DFT results

Formula & Case & Method & Principal ¹³C hyperfine value (smallest in size) [MHz] & Principal ¹³C hyperfine value (middle in size) [MHz] & Principal ¹³C hyperfine value (largest in size) [MHz] & Core-polarization part of the isotropic ¹³C hyperfine coupling [MHz] \\
\hline
4H-SiC & missing Si atom complexed with As at the Si position (V_Si–As_Si), 4H polytype, charge -2, spin 1/2, on the quasi-cubic site of Si and the quasi-cubic site of Si, about C1 symmetry, nucleus: C with 4 Si at 1.88 to 1.90 Å, 2.91 Å from the atom with the most spin & hybrid DFT (HSE06) & 11.1 & 11.2 & 27.6 & -5.72 \\